Simulation summary

transition-state theory on HSE06-D3(BJ)//r²SCAN+rVV10 run on β-Si3N4(0001) with 6.0 OH and 6.0 NH per nm², carrying the product of O-H* + Ru(cymene)(chd) → O-Ru(cymene)(chd·H)*, reaction Ru(cymene)(chd·H)* + H2 → Ru(chd·H)(H2)* + cymene, 1.50 nm² slab cell, gas phase at 10 Pa (remark: not checked against measurements; a lower path may exist; from a constrained structure, not a true saddle; the slab has a lower form; with estimated vibrations) finished: log10 of the net rate per site in s⁻¹, ignoring competing reactions (150 °C) = -10.8, log10 of the net rate per site in s⁻¹, ignoring competing reactions (250 °C) = -7.7, log10 of the net rate per site in s⁻¹, ignoring competing reactions (350 °C) = -5.7, log10 of the net rate per site in s⁻¹, ignoring competing reactions (450 °C) = -4.2
transition-state theory on r²SCAN+rVV10 run on HfO2(-111) (monoclinic, chlorinated, terminal Cl 2.3/nm², bridging Cl 6.9/nm²), reaction Cl* + Hf(MeCp)2Me(OMe) → Me* + Hf(MeCp)2Cl(OMe) (Hf(MeCp)2Me(OMe) = methoxo(methyl)bis(methylcyclopentadienyl)hafnium), 1.31 nm² slab cell, gas phase at 10 Pa (remark: this method missed its lab check on sticking probabilities; includes the strain of a crowded layer) finished: log10 of the net rate per site in s⁻¹, ignoring competing reactions (150 °C) = -17.0, log10 of the net rate per site in s⁻¹, ignoring competing reactions (250 °C) = -14.5, log10 of the net rate per site in s⁻¹, ignoring competing reactions (350 °C) = -12.8, log10 of the net rate per site in s⁻¹, ignoring competing reactions (450 °C) = -11.6
transition-state theory on rev-vdW-DF2//r²SCAN+rVV10 run on bare W(110), reaction [C3H5O]* + Hf(NMe2)4 → NMe2* + [C3H5O]Hf(NMe2)3* (Hf(NMe2)4 = tetrakis(dimethylamido)hafnium) at a full inhibitor layer of acetone (bound by acetone → C3H5O* + ½ H2; 4.7 per nm²), less one molecule per cell,, 1.48 nm² cell, gas at 10 Pa (remark: not checked against measurements; an unconfirmed saddle; the product can fall back, so it assumes a further step that takes 1 s; with estimated vibrations) finished: log10 of the net rate per site in s⁻¹, ignoring competing reactions (150 °C) = -19.2, log10 of the net rate per site in s⁻¹, ignoring competing reactions (250 °C) = -19.2, log10 of the net rate per site in s⁻¹, ignoring competing reactions (350 °C) = -19.3
transition-state theory on HSE06-D3(BJ)//r²SCAN+rVV10 run on Cu2O(100) with 5.6 bridging OH per nm² (a model of copper's native oxide), reaction Ru(EtCp)2 → C14H17Ru* + H* (by C-H scission, and then H2O leaves to the gas; Ru(EtCp)2 = bis(ethylcyclopentadienyl)ruthenium) at a full inhibitor layer of 3-hexyne (bound by hexyne + H* → C6H11*; 2.8 per nm²), less one molecule per cell,, 1.43 nm² cell, gas at 10 Pa (remark: not checked against measurements; with estimated vibrations) finished: log10 of the net rate per site in s⁻¹, ignoring competing reactions (150 °C) = -5.1, log10 of the net rate per site in s⁻¹, ignoring competing reactions (250 °C) = -4.1, log10 of the net rate per site in s⁻¹, ignoring competing reactions (350 °C) = -3.5
transition-state theory on optB88-vdW//r²SCAN+rVV10 run on H-passivated Ge(100)-2×1 with each dimer atom bonded to one H, reaction Ge-H* + MoOCl4 → Ge-Cl* + MoHOCl3, 1.28 nm² slab cell, gas phase at 10 Pa (remark: r2SCAN+rVV10 missed its lab check on sticking probabilities; an electron probably moves on adsorption) finished: log10 of the net rate per site in s⁻¹, ignoring competing reactions (150 °C) = 2.5, log10 of the net rate per site in s⁻¹, ignoring competing reactions (250 °C) = 2.2, log10 of the net rate per site in s⁻¹, ignoring competing reactions (350 °C) = 1.9, log10 of the net rate per site in s⁻¹, ignoring competing reactions (450 °C) = 1.6
transition-state theory on r²SCAN+rVV10 run on hydroxylated rutile SnO2(110), with 4.7 terminal OH and 4.7 bridging OH per nm², reaction O-H* + MoCl5 → O-MoCl4* + HCl at a full inhibitor layer of (dimethylamino)trimethylsilane (bound by SiMe3(NMe2) + H* → SiC3H9* + C2H7N; 2.3 per nm²), less one molecule per cell,, 1.29 nm² slab cell, gas phase at 10 Pa (remark: not checked against measurements; sensitive to the slab's thickness; with estimated vibrations) finished: log10 of the net rate per site in s⁻¹, ignoring competing reactions (250 °C) = 4.1, log10 of the net rate per site in s⁻¹, ignoring competing reactions (400 °C) = 3.7, log10 of the net rate per site in s⁻¹, ignoring competing reactions (550 °C) = 3.1
transition-state theory on r²SCAN+rVV10 run on clean TiN(100), reaction [C5H7N2]* + Ru(tmm)(CO)3 → [C5H7N2]Ru(tmm)(CO)2* + CO (Ru(tmm)(CO)3 = tricarbonyl(trimethylenemethane)ruthenium) at a full inhibitor layer of 1,3-dimethylimidazol-2-ylidene (bound by IMe → C5H7N2* + ½ H2; 3.4 per nm²), less one molecule per cell,, 1.78 nm² slab cell, gas phase at 10 Pa (remark: not checked against measurements; from a constrained structure, not a true saddle; the final products' energy is unknown; with estimated vibrations) finished: log10 of the net rate per site in s⁻¹, ignoring competing reactions (150 °C) = -38.3, log10 of the net rate per site in s⁻¹, ignoring competing reactions (250 °C) = -31.4, log10 of the net rate per site in s⁻¹, ignoring competing reactions (350 °C) = -26.7
transition-state theory on optB88-vdW//r²SCAN+rVV10 run on ruthenium (0001) surface with an ordered (2×2) oxygen adlayer in hcp hollows at 1/4 monolayer coverage, reaction [C6H6N]H* + Ru(EtCp)2 → [C6H6N]Ru(EtCp)* + EtCpH (Ru(EtCp)2 = bis(ethylcyclopentadienyl)ruthenium) at a full inhibitor layer of aniline (bound by aniline → C6H6N* + ½ H2; 4.0 per nm²), 1.76 nm² slab cell, gas phase at 10 Pa (remark: not checked against measurements; from a constrained structure, not a true saddle; the final products' energy is unknown; with estimated vibrations) finished: log10 of the net rate per site in s⁻¹, ignoring competing reactions (150 °C) = -52.7, log10 of the net rate per site in s⁻¹, ignoring competing reactions (250 °C) = -42.7, log10 of the net rate per site in s⁻¹, ignoring competing reactions (350 °C) = -35.9
transition-state theory on rev-vdW-DF2//r²SCAN+rVV10 run on methylated amorphous SiO2 with 2.8 Si-CH3/nm² and 1.4 OH/nm² (model of SiOCH), reaction O-H* + Ir(MeCp)(chd) → O-Ir(chd)* + MeCpH (Ir(MeCp)(chd) = (1,3-cyclohexadiene)(methylcyclopentadienyl)iridium), 1.45 nm² slab cell, gas phase at 10 Pa (remark: this method missed its lab check on sticking probabilities; one patch of a glass that a learned potential made; the slab may have a lower form) finished: log10 of the net rate per site in s⁻¹, ignoring competing reactions (150 °C) = -11.3, log10 of the net rate per site in s⁻¹, ignoring competing reactions (250 °C) = -8.6, log10 of the net rate per site in s⁻¹, ignoring competing reactions (350 °C) = -7.2, log10 of the net rate per site in s⁻¹, ignoring competing reactions (450 °C) = -6.3
transition-state theory on optB88-vdW//r²SCAN+rVV10 run on disordered RuO2 layer on Ru(0001), with 3.8 OH per nm² (a model of ruthenium's native oxide), reaction O-H* + Ru(EtCp)2 → O-Ru(EtCp)* + EtCpH (Ru(EtCp)2 = bis(ethylcyclopentadienyl)ruthenium) at a full inhibitor layer of acetylacetone (enol) (bound by Hacac + OH* → C5H7O2* + H2O; 2.5 per nm²), 1.57 nm² slab cell, gas phase at 10 Pa (remark: not checked against measurements; its electronic state is in doubt; one patch of a glass that a learned potential made; with estimated vibrations) finished: log10 of the net rate per site in s⁻¹, ignoring competing reactions (150 °C) = -28.2, log10 of the net rate per site in s⁻¹, ignoring competing reactions (250 °C) = -20.6, log10 of the net rate per site in s⁻¹, ignoring competing reactions (350 °C) = -17.1
transition-state theory on r²SCAN+rVV10 run on wurtzite CoO(0001) with 5.7 bridging OH per nm² (a model of cobalt's native oxide), carrying the product of Ru(EtCp)2 → C14H17Ru* + H* (by C-H scission, and then H2O leaves to the gas, taking the surface's OH with it), reaction Ru(EtCp)(C7H8)* + H2 → RuH(C7H8)* + EtCpH, 1.40 nm² slab cell, gas phase at 10 Pa (remark: not checked against measurements; a higher saddle may lie on the way; a lower path may exist; a spin crossing wasn't calculated; other bonds change too; the precursor's own reaction is doubtful) finished: log10 of the net rate per site in s⁻¹, ignoring competing reactions (150 °C) = -19.4, log10 of the net rate per site in s⁻¹, ignoring competing reactions (250 °C) = -14.1, log10 of the net rate per site in s⁻¹, ignoring competing reactions (350 °C) = -10.6, log10 of the net rate per site in s⁻¹, ignoring competing reactions (450 °C) = -8.2
transition-state theory on r²SCAN+rVV10 run on (110)-oriented Mo with a (2×1) superstructure of O in threefold hollows (one O per two surface Mo atoms), reaction Ru(EtCp)2 → C14H17Ru* + H* (by C-H scission, on the surface's metal atoms; Ru(EtCp)2 = bis(ethylcyclopentadienyl)ruthenium) at a full inhibitor layer of (dimethylamino)trimethylsilane (bound by SiMe3(NMe2) → SiC3H9* + C2H6N*; 1.1 per nm²), less one molecule per cell,, 1.82 nm² slab cell, gas phase at 10 Pa (remark: not checked against measurements; assumes that the H is carried off; with estimated vibrations) finished: log10 of the net rate per site in s⁻¹, ignoring competing reactions (150 °C) = 3.5, log10 of the net rate per site in s⁻¹, ignoring competing reactions (250 °C) = 2.8, log10 of the net rate per site in s⁻¹, ignoring competing reactions (350 °C) = 2.2
transition-state theory on r²SCAN+rVV10 run on bare (111) face of copper, reaction [CHO2]* + Ru(tmm)(CO)3 → [CHO2]Ru(tmm)(CO)2* + CO (Ru(tmm)(CO)3 = tricarbonyl(trimethylenemethane)ruthenium) at a full inhibitor layer of HCOOH (bound by HCOOH → CHO2* + ½ H2; 6.7 per nm²), 1.48 nm² slab cell, gas phase at 10 Pa (remark: not checked against measurements; an unconfirmed saddle; with estimated vibrations) finished: log10 of the net rate per site in s⁻¹, ignoring competing reactions (150 °C) = -16.7, log10 of the net rate per site in s⁻¹, ignoring competing reactions (250 °C) = -13.7, log10 of the net rate per site in s⁻¹, ignoring competing reactions (350 °C) = -11.7
transition-state theory on rev-vdW-DF2//r²SCAN+rVV10 run on bare (111) face of iridium, reaction HfCp(NMe2)3 → Hf(C5H5)(NMe2)2* + NMe2* (HfCp(NMe2)3 = (cyclopentadienyl)tris(dimethylamido)hafnium), 1.02 nm² slab cell, gas phase at 10 Pa (remark: this method missed its lab check on sticking probabilities; a higher saddle may lie on the way; crowded by its periodic images; no saddle was found; the adsorbed molecule has a nearly broken bond; the path is probably at a poor site; the product can fall back, so it assumes a further step that takes 1 s) finished: log10 of the net rate per site in s⁻¹, ignoring competing reactions (150 °C) = -6.2, log10 of the net rate per site in s⁻¹, ignoring competing reactions (250 °C) = -5.3, log10 of the net rate per site in s⁻¹, ignoring competing reactions (350 °C) = -4.7, log10 of the net rate per site in s⁻¹, ignoring competing reactions (450 °C) = -4.2
transition-state theory on r²SCAN+rVV10 run on AlN(0001), with NH2 on three in four of the top Al atoms and NH3 on the rest, carrying the product of RuCpEt(CO)2 → Ru(C5H5)Et(CO)* + CO, reaction Ru(C5H5)Et(CO)* + H2 → Ru(C5H5)Et(CO)(H2) (which leaves the surface, with the co-reactant's H-H bond parted), 1.00 nm² slab cell, gas phase at 10 Pa (remark: not checked against measurements; the polar slab has an unscreened field; the precursor's own reaction is doubtful) finished: log10 of the net rate per site in s⁻¹, ignoring competing reactions (150 °C) = -2.6, log10 of the net rate per site in s⁻¹, ignoring competing reactions (250 °C) = -1.1, log10 of the net rate per site in s⁻¹, ignoring competing reactions (350 °C) = -0.1, log10 of the net rate per site in s⁻¹, ignoring competing reactions (450 °C) = 0.6
transition-state theory on HSE06-D3(BJ)//r²SCAN+rVV10 run on pristine amorphous Al2O3, reaction Ru(tmm)(CO)3 → Ru(tmm)(CO)2* + CO (Ru(tmm)(CO)3 = tricarbonyl(trimethylenemethane)ruthenium) at a full inhibitor layer of (dimethylamino)trimethylsilane (bound by SiMe3(NMe2) → SiC4H12N* + CH3*; 0.9 per nm²), 1.11 nm² slab cell, gas phase at 10 Pa (remark: not checked against measurements; an unconfirmed saddle; one patch of a glass that a learned potential made; the separated products may be too high; with estimated vibrations) finished: log10 of the net rate per site in s⁻¹, ignoring competing reactions (150 °C) = -10.3, log10 of the net rate per site in s⁻¹, ignoring competing reactions (250 °C) = -8.5, log10 of the net rate per site in s⁻¹, ignoring competing reactions (350 °C) = -7.2
transition-state theory on ωB97M-V//r²SCAN+rVV10 run on hydrogen-passivated Si0.5Ge0.5(100)-(2×1) surface with a single H on every dimer atom, reaction GeCl4 → GeCl3* + Cl*, 1.22 nm² slab cell, gas phase at 10 Pa (remark: r2SCAN+rVV10 missed its lab check on sticking probabilities; one random arrangement of the alloy; other bonds change too; with estimated vibrations) finished: log10 of the net rate per site in s⁻¹, ignoring competing reactions (150 °C) = -17.7, log10 of the net rate per site in s⁻¹, ignoring competing reactions (250 °C) = -14.3, log10 of the net rate per site in s⁻¹, ignoring competing reactions (350 °C) = -11.9, log10 of the net rate per site in s⁻¹, ignoring competing reactions (450 °C) = -10.1
transition-state theory on r²SCAN+rVV10 run on bare (111) face of rhodium, reaction Hf(NMe2)4 → C8H23HfN4* + H* (by C-H scission; Hf(NMe2)4 = tetrakis(dimethylamido)hafnium) at a full inhibitor layer of (dimethylamino)trimethylsilane (bound by SiMe3(NMe2) → SiC5H14N* + ½ H2; 2.0 per nm²), 0.99 nm² slab cell, gas phase at 10 Pa (remark: not checked against measurements; assumes that the H is carried off; r2SCAN+rVV10's magnetism here may be an artefact; with estimated vibrations) finished: log10 of the net rate per site in s⁻¹, ignoring competing reactions (150 °C) = -3.0, log10 of the net rate per site in s⁻¹, ignoring competing reactions (250 °C) = -3.8, log10 of the net rate per site in s⁻¹, ignoring competing reactions (350 °C) = -4.2